Relaxed structures from a DFT study of Se on As's site at the Ga core of the 30° Shockley partial in GaAs (F-43m)

They can include metastable forms and reference structures, such as a clean host or a free molecule. Learned potentials proposed many of the starting structures, and made any amorphous part.

The defect in the dipole's cell (As287Ga288Se, charge -1), relaxed in r2SCAN:
576
Lattice="21.4436 -19.6645 0.9696 20.3312 19.6645 -0.8532 0 0 16.0337" pbc="T T T"
As 12.494 9.402 -0.365
Ga 28.725 10.243 -0.281
As 17.192 6.128 -0.19
As 24.149 6.127 -0.152
Ga 19.51 6.94 -0.154
Ga 26.45 6.951 -0.207
As 19.489 9.395 -0.164
As 26.429 9.398 -0.204
Ga 14.827 10.21 -0.236
Ga 21.805 10.213 -0.155
As 14.854 12.673 -0.206
Ga 24.213 3.676 -0.102
As 21.813 12.667 -0.116
Ga 17.187 13.483 -0.13
Ga 24.126 13.491 -0.141
As 24.159 15.943 -0.064
Ga 15.156 0.391 0.034
As 17.248 15.94 -0.042
Ga 19.581 16.774 -0.011
As 12.894 -0.438 0.063
Ga 26.86 -2.861 0.233
Ga 12.953 -2.891 0.264
As 31.638 -3.589 0.392
Ga 10.731 -6.25 0.473
Ga 31.623 -6.076 0.493
As 10.718 -3.846 0.475
As 8.399 -6.994 0.608
Ga 6.133 -2.872 0.745
Ga 33.989 -2.814 0.861
As 6.214 -0.41 0.937
Ga 3.958 0.419 0.982
As 41.199 -0.426 1.113
Ga 38.921 0.411 1.169
As 4.227 2.875 1.215
As 34.159 -0.354 1.281
Ga 6.596 3.664 1.291
As 6.642 6.132 1.377
Ga 34.584 3.78 1.496
As 34.522 6.204 1.537
Ga 8.988 6.921 1.548
Ga 11.328 10.247 1.613
As 11.415 2.792 1.673
Se 32.185 3.025 1.685
As 13.686 6.12 1.714
Ga 29.891 7.013 1.675
As 29.894 9.444 1.7
Ga 13.727 3.656 1.784
Ga 27.664 3.697 1.848
As 27.613 6.145 1.793
Ga 16.01 6.938 1.799
As 15.999 9.398 1.781
As 22.962 9.392 1.845
Ga 18.324 10.211 1.838
Ga 25.269 10.212 1.81
As 25.268 12.658 1.846
As 9.514 -0.613 1.95
As 30.034 -0.407 1.946
As 18.432 2.855 1.899
As 25.378 2.856 1.908
Ga 20.739 3.671 1.913
As 20.678 6.124 1.858
Ga 22.987 6.942 1.852
As 18.341 12.668 1.876
Ga 20.662 13.489 1.898
As 23.22 -0.421 2.043
Ga 11.703 0.357 2.045
Ga 18.576 0.404 2.045
Ga 25.516 0.403 2.005
As 20.711 15.943 1.983
Ga 23.032 16.779 1.966
As 16.289 -0.419 2.074
As 18.727 -16.789 2.213
Ga 21.047 -15.957 2.183
As 21.044 -3.687 2.184
Ga 16.401 -2.87 2.199
Ga 23.354 -2.872 2.188
As 21.11 -13.502 2.255
Ga 16.513 -12.664 2.312
Ga 23.435 -12.685 2.267
As 16.505 -10.218 2.333
As 23.454 -10.227 2.291
Ga 18.817 -9.405 2.289
Ga 25.78 -9.416 2.336
As 18.792 -6.954 2.269
As 25.77 -6.957 2.306
Ga 14.159 -6.149 2.337
Ga 21.103 -6.139 2.254
As 14.111 -3.702 2.273
As 28.052 -3.678 2.284
Ga 30.373 -2.831 2.321
Ga 28.096 -6.138 2.377
Ga 32.174 0.588 2.438
As 30.45 -10.262 2.479
Ga 11.883 -9.436 2.458
As 11.871 -7.005 2.478
As 32.793 -6.937 2.533
Ga 9.555 -2.964 2.463
Ga 7.241 -6.186 2.632
As 7.254 -3.753 2.701
Ga 35.134 -6.152 2.755
As 35.187 -3.69 2.843
Ga 37.547 -2.896 2.941
Ga 7.535 0.382 2.934
As 2.821 -0.421 2.976
Ga 0.545 0.417 3.037
As 37.785 -0.44 3.157
Ga 35.506 0.351 3.251
As 7.788 2.829 3.301
As 35.605 2.844 3.471
Ga 10.166 3.584 3.601
As 10.163 6.074 3.585
Ga 33.388 7.004 3.574
As 12.495 9.404 3.644
As 31.055 6.273 3.674
Ga 12.49 6.926 3.691
Ga 28.735 10.236 3.727
As 14.931 2.845 3.83
As 28.816 2.848 3.837
Ga 31.018 3.875 3.799
As 17.19 6.125 3.819
Ga 26.455 6.959 3.807
As 19.489 9.394 3.844
As 26.432 9.405 3.804
Ga 14.825 10.218 3.773
As 14.847 12.684 3.804
As 21.914 2.853 3.928
Ga 17.246 3.668 3.883
Ga 24.212 3.675 3.907
As 24.155 6.127 3.855
Ga 19.508 6.939 3.855
Ga 21.805 10.213 3.854
As 21.817 12.668 3.891
Ga 17.181 13.486 3.884
Ga 24.131 13.493 3.867
As 24.173 15.946 3.943
Ga 22.053 0.401 4.036
Ga 28.905 0.363 3.979
As 17.235 15.943 3.978
Ga 19.567 16.775 4.002
As 12.807 -0.442 4.108
As 19.761 -0.417 4.052
As 26.622 -0.426 4.054
Ga 15.095 0.395 4.056
As 22.184 -16.785 4.179
Ga 17.58 -15.961 4.232
Ga 24.522 -15.96 4.194
As 17.574 -3.689 4.205
As 24.531 -3.694 4.217
Ga 19.873 -2.869 4.176
As 17.642 -13.504 4.301
As 24.589 -13.501 4.273
Ga 19.959 -12.683 4.267
Ga 26.927 -12.696 4.34
As 19.97 -10.228 4.291
Ga 15.353 -9.403 4.348
Ga 22.288 -9.412 4.291
As 15.328 -6.959 4.331
As 22.269 -6.958 4.268
Ga 17.631 -6.138 4.273
Ga 24.589 -6.148 4.294
Ga 12.943 -2.89 4.276
Ga 26.846 -2.872 4.253
As 13.05 -10.232 4.438
As 26.954 -10.229 4.354
As 29.298 -6.938 4.407
As 31.657 -3.589 4.4
Ga 29.288 -9.415 4.458
Ga 10.7 -6.169 4.485
Ga 31.628 -6.077 4.499
As 10.665 -3.726 4.49
As 8.396 -6.991 4.615
Ga 6.161 -2.895 4.748
Ga 34.036 -2.857 4.857
As 6.31 -0.433 4.902
Ga 32.253 0.656 4.917
Ga 4.029 0.412 4.97
As 41.154 -0.424 5.14
Ga 38.869 0.411 5.211
As 4.241 2.872 5.218
As 34.373 -0.436 5.283
Ga 6.603 3.669 5.292
As 6.646 6.135 5.38
Ga 34.523 3.771 5.496
As 34.543 6.201 5.551
Ga 8.991 6.919 5.556
Ga 11.327 10.248 5.622
As 11.394 2.795 5.68
As 32.242 2.979 5.666
As 13.681 6.114 5.724
Ga 29.898 7.014 5.721
As 29.894 9.445 5.719
Ga 13.72 3.646 5.798
Ga 27.659 3.692 5.839
As 27.615 6.143 5.801
Ga 16.006 6.935 5.807
As 15.998 9.396 5.787
Ga 18.324 10.208 5.845
Ga 25.269 10.21 5.821
As 30.233 -0.357 5.948
As 18.436 2.855 5.907
As 25.371 2.855 5.917
Ga 20.742 3.671 5.922
As 20.68 6.124 5.866
Ga 22.988 6.94 5.86
As 22.961 9.391 5.854
As 18.344 12.664 5.882
As 25.265 12.655 5.857
Ga 20.665 13.488 5.904
Ga 18.589 0.404 6.037
Ga 25.479 0.402 6.045
As 20.717 15.942 5.985
Ga 23.037 16.781 5.968
As 16.305 -0.421 6.056
As 23.194 -0.424 6.066
Ga 11.59 0.361 6.085
As 18.71 -16.788 6.223
Ga 21.035 -15.958 6.192
As 21.04 -3.688 6.196
Ga 16.404 -2.872 6.2
Ga 23.349 -2.874 6.2
As 21.106 -13.502 6.264
Ga 16.516 -12.657 6.321
Ga 23.431 -12.682 6.276
As 16.509 -10.213 6.344
As 23.454 -10.224 6.299
Ga 18.819 -9.401 6.3
Ga 25.783 -9.412 6.346
As 18.792 -6.952 6.281
As 25.778 -6.951 6.314
Ga 14.162 -6.151 6.34
Ga 21.102 -6.139 6.265
As 14.115 -3.705 6.275
As 28.074 -3.661 6.288
Ga 30.401 -2.796 6.322
Ga 28.106 -6.126 6.383
As 30.451 -10.264 6.488
Ga 11.883 -9.437 6.453
As 11.872 -7.007 6.452
As 32.789 -6.936 6.545
Ga 7.239 -6.192 6.645
Ga 9.539 -2.971 6.557
As 7.241 -3.76 6.729
Ga 35.129 -6.154 6.776
As 35.173 -3.692 6.881
Ga 37.526 -2.883 6.961
As 9.573 -0.605 7.012
As 2.847 -0.419 6.955
Ga 0.57 0.417 7.019
Ga 7.396 0.395 6.966
As 37.7 -0.421 7.207
Ga 35.412 0.443 7.342
As 7.764 2.832 7.31
As 35.602 2.901 7.486
Ga 10.155 3.574 7.618
As 10.157 6.067 7.597
Ga 33.377 6.998 7.576
Ga 31.071 3.743 7.702
As 31.072 6.188 7.684
Ga 12.486 6.923 7.7
As 12.494 9.402 7.652
Ga 28.727 10.239 7.737
As 14.94 2.842 7.838
As 28.808 2.885 7.843
As 17.192 6.129 7.827
Ga 26.454 6.948 7.817
As 26.43 9.395 7.813
Ga 14.827 10.21 7.781
As 14.854 12.672 7.811
Ga 28.991 0.441 7.916
As 21.914 2.852 7.939
Ga 17.248 3.673 7.89
Ga 24.213 3.675 7.918
As 24.151 6.126 7.865
Ga 19.51 6.94 7.863
As 19.489 9.395 7.853
Ga 21.805 10.213 7.863
As 21.813 12.667 7.901
Ga 17.186 13.484 7.887
Ga 24.126 13.491 7.876
As 26.696 -0.412 8.03
As 17.248 15.94 7.975
As 24.159 15.943 7.953
Ga 19.579 16.774 8.006
As 12.894 -0.438 8.08
As 19.738 -0.418 8.068
Ga 15.156 0.391 8.051
Ga 22.03 0.399 8.054
As 22.188 -16.785 8.181
Ga 24.526 -15.961 8.196
As 17.565 -3.687 8.216
As 24.54 -3.686 8.222
Ga 19.866 -2.869 8.186
Ga 17.583 -15.954 8.251
As 17.644 -13.499 8.312
As 24.59 -13.503 8.277
Ga 19.958 -12.68 8.278
Ga 26.929 -12.7 8.347
As 19.973 -10.225 8.3
Ga 22.291 -9.409 8.3
As 15.32 -6.959 8.342
As 22.274 -6.954 8.276
Ga 17.624 -6.137 8.283
Ga 24.594 -6.142 8.301
Ga 12.953 -2.891 8.28
Ga 26.858 -2.862 8.252
As 13.039 -10.228 8.448
As 26.953 -10.233 8.362
Ga 15.345 -9.405 8.358
As 29.294 -6.938 8.416
As 31.643 -3.588 8.413
Ga 29.286 -9.415 8.465
Ga 10.731 -6.251 8.49
Ga 31.623 -6.074 8.51
As 10.717 -3.846 8.492
As 8.4 -6.997 8.624
Ga 6.132 -2.872 8.762
Ga 33.999 -2.812 8.879
As 6.214 -0.411 8.954
Ga 3.957 0.419 8.998
As 41.198 -0.426 9.13
Ga 38.921 0.412 9.186
As 4.225 2.875 9.231
As 34.16 -0.367 9.3
Ga 6.595 3.664 9.308
As 6.642 6.132 9.394
Ga 34.492 3.754 9.526
As 34.533 6.191 9.557
Ga 8.987 6.921 9.565
Ga 11.328 10.248 9.63
As 11.415 2.792 9.69
As 32.193 2.996 9.703
As 13.685 6.12 9.731
Ga 29.904 7.007 9.695
As 29.895 9.441 9.717
Ga 13.727 3.656 9.801
As 27.621 6.139 9.81
Ga 16.01 6.939 9.816
As 15.999 9.399 9.799
Ga 25.271 10.211 9.827
As 18.434 2.855 9.917
As 25.38 2.856 9.926
Ga 20.742 3.671 9.931
Ga 27.671 3.686 9.87
As 20.68 6.124 9.875
Ga 22.989 6.941 9.87
As 22.963 9.392 9.862
Ga 18.323 10.211 9.855
As 18.34 12.668 9.893
As 25.268 12.657 9.862
Ga 20.662 13.489 9.915
As 9.513 -0.613 9.965
As 30.042 -0.41 9.968
Ga 25.515 0.403 10.023
As 20.711 15.943 10
Ga 23.031 16.779 9.982
As 16.29 -0.419 10.091
As 23.219 -0.421 10.06
Ga 11.702 0.357 10.062
Ga 18.577 0.404 10.062
As 18.728 -16.789 10.23
Ga 21.044 -15.958 10.199
As 21.044 -3.686 10.201
Ga 16.402 -2.87 10.216
Ga 23.353 -2.872 10.204
As 21.11 -13.503 10.271
Ga 16.506 -12.662 10.33
Ga 23.434 -12.686 10.284
As 23.453 -10.228 10.307
Ga 18.818 -9.402 10.306
As 18.793 -6.952 10.286
As 25.769 -6.959 10.323
Ga 21.104 -6.138 10.271
As 14.111 -3.701 10.29
As 28.05 -3.681 10.299
Ga 30.369 -2.827 10.336
As 16.508 -10.216 10.35
Ga 25.779 -9.417 10.353
Ga 14.159 -6.148 10.354
Ga 28.093 -6.14 10.393
Ga 32.167 0.653 10.39
As 30.45 -10.262 10.496
Ga 11.882 -9.434 10.475
As 11.871 -7.004 10.495
As 32.792 -6.937 10.55
Ga 9.555 -2.964 10.48
Ga 7.242 -6.188 10.648
As 7.255 -3.754 10.717
Ga 35.134 -6.155 10.773
As 35.189 -3.696 10.861
Ga 37.546 -2.894 10.959
As 2.821 -0.421 10.993
Ga 7.535 0.382 10.951
Ga 0.544 0.417 11.053
As 37.782 -0.439 11.173
Ga 35.505 0.362 11.266
As 7.788 2.829 11.317
As 35.619 2.852 11.477
Ga 10.165 3.584 11.618
As 10.163 6.074 11.601
Ga 33.38 7.005 11.574
Ga 31.076 3.853 11.711
As 31.053 6.265 11.7
Ga 12.49 6.926 11.708
As 12.495 9.404 11.661
Ga 28.737 10.235 11.742
As 14.931 2.846 11.846
As 17.19 6.125 11.836
Ga 26.459 6.957 11.818
As 26.433 9.403 11.82
Ga 14.825 10.218 11.791
As 14.847 12.683 11.823
As 21.918 2.854 11.947
As 28.84 2.861 11.859
Ga 17.246 3.668 11.9
Ga 24.217 3.674 11.925
As 24.158 6.127 11.872
Ga 19.508 6.939 11.872
As 19.49 9.394 11.861
Ga 21.806 10.213 11.87
As 21.817 12.667 11.907
Ga 17.18 13.486 11.901
Ga 24.132 13.492 11.883
Ga 28.906 0.379 11.989
As 17.235 15.943 11.995
As 24.174 15.946 11.959
Ga 19.567 16.775 12.02
As 12.807 -0.442 12.125
As 19.762 -0.417 12.069
As 26.625 -0.424 12.069
Ga 15.095 0.395 12.073
Ga 22.054 0.402 12.053
As 22.183 -16.785 12.196
Ga 24.521 -15.96 12.211
As 17.574 -3.688 12.222
As 24.531 -3.694 12.233
Ga 19.873 -2.868 12.193
Ga 17.582 -15.961 12.251
As 17.646 -13.504 12.315
As 24.589 -13.502 12.29
Ga 19.959 -12.682 12.283
As 19.971 -10.227 12.308
Ga 22.288 -9.412 12.307
As 15.328 -6.957 12.348
As 22.269 -6.957 12.285
Ga 17.631 -6.137 12.289
Ga 24.588 -6.147 12.311
Ga 12.943 -2.889 12.293
Ga 26.845 -2.869 12.266
Ga 26.926 -12.696 12.356
As 26.953 -10.23 12.37
Ga 15.352 -9.401 12.363
As 29.298 -6.938 12.423
As 31.657 -3.588 12.414
As 13.051 -10.231 12.454
Ga 29.288 -9.415 12.475
Ga 10.7 -6.167 12.501
Ga 31.627 -6.074 12.515
As 10.664 -3.725 12.507
As 8.396 -6.992 12.632
Ga 6.161 -2.895 12.764
Ga 34.037 -2.856 12.87
As 6.311 -0.433 12.919
Ga 32.247 0.635 12.874
Ga 4.029 0.412 12.986
As 41.154 -0.424 13.158
Ga 38.869 0.411 13.225
As 4.241 2.872 13.235
As 34.369 -0.438 13.291
Ga 6.603 3.669 13.309
As 6.646 6.135 13.397
Ga 34.517 3.768 13.488
As 34.543 6.2 13.552
Ga 8.991 6.92 13.573
Ga 11.327 10.249 13.639
As 11.394 2.795 13.697
As 32.242 2.964 13.655
As 13.681 6.114 13.741
Ga 29.897 7.018 13.722
As 29.894 9.448 13.739
Ga 13.72 3.646 13.814
Ga 27.669 3.693 13.841
As 27.616 6.144 13.818
Ga 16.006 6.935 13.824
As 15.998 9.395 13.804
Ga 25.27 10.21 13.835
As 18.436 2.855 13.924
As 25.379 2.857 13.937
Ga 20.742 3.671 13.939
As 20.68 6.124 13.882
Ga 22.989 6.941 13.874
As 22.962 9.391 13.87
Ga 18.324 10.208 13.862
As 18.344 12.664 13.898
As 25.265 12.655 13.874
Ga 20.665 13.488 13.92
As 30.236 -0.359 13.956
As 20.718 15.942 14.002
Ga 23.038 16.781 13.985
As 16.305 -0.421 14.073
As 23.196 -0.423 14.084
Ga 11.59 0.361 14.102
Ga 18.589 0.404 14.054
Ga 25.482 0.403 14.057
As 18.715 -16.789 14.241
Ga 21.038 -15.958 14.212
As 21.041 -3.687 14.213
Ga 16.405 -2.872 14.217
Ga 23.35 -2.873 14.216
As 21.107 -13.502 14.281
Ga 16.516 -12.657 14.331
Ga 23.432 -12.682 14.294
As 23.455 -10.224 14.316
Ga 18.82 -9.401 14.316
As 18.792 -6.951 14.297
As 25.777 -6.951 14.33
Ga 21.103 -6.139 14.281
As 14.115 -3.704 14.292
As 28.072 -3.663 14.302
Ga 30.396 -2.794 14.332
As 16.51 -10.212 14.358
Ga 25.783 -9.413 14.362
Ga 14.162 -6.15 14.356
Ga 28.104 -6.127 14.399
As 30.451 -10.263 14.505
Ga 11.883 -9.435 14.465
As 11.872 -7.005 14.469
As 32.789 -6.936 14.561
Ga 9.539 -2.971 14.575
Ga 7.239 -6.192 14.661
As 7.241 -3.76 14.745
Ga 35.128 -6.152 14.794
As 35.172 -3.688 14.898
Ga 37.526 -2.885 14.978
As 9.574 -0.605 15.032
As 2.848 -0.419 14.972
Ga 0.571 0.417 15.036
Ga 7.397 0.395 14.983
As 37.701 -0.422 15.224
Ga 35.412 0.433 15.339
As 7.764 2.832 15.327
As 35.601 2.894 15.479
Ga 10.156 3.574 15.635
Ga 31.044 3.778 15.616
As 10.158 6.067 15.613
Ga 33.387 7.004 15.569
As 31.076 6.207 15.703
Ga 12.486 6.923 15.717
Ga 28.996 0.434 15.913
As 14.939 2.842 15.854
As 28.813 2.881 15.866
Ga 17.248 3.673 15.906
As 26.699 -0.41 16.047
As 21.914 2.852 15.956
As 19.738 -0.418 16.085
Ga 22.031 0.4 16.07
As 22.191 -16.785 16.2
Ga 24.528 -15.961 16.214
As 17.566 -3.687 16.233
As 24.542 -3.685 16.239
Ga 19.866 -2.869 16.203
Ga 17.591 -15.952 16.267
As 17.643 -13.498 16.325
As 24.591 -13.502 16.294
Ga 19.96 -12.68 16.294
As 19.973 -10.225 16.316
Ga 22.292 -9.409 16.317
As 22.275 -6.954 16.293
Ga 17.625 -6.138 16.299
Ga 24.595 -6.141 16.317
Ga 26.93 -12.7 16.364
As 26.954 -10.233 16.379
Ga 15.347 -9.404 16.371
As 15.32 -6.959 16.358
As 29.294 -6.938 16.433
As 13.04 -10.225 16.462
Ga 29.287 -9.415 16.482
